DFT results

As measured, Li2O (Fm-3m) has a formation enthalpy of -592.6 kJ/mol (298 K, Knudsen effusion mass spectrometry). When anticotunnite Li2O is calculated with DFT (r2SCAN), the energy of formation is -1.89 eV per atom.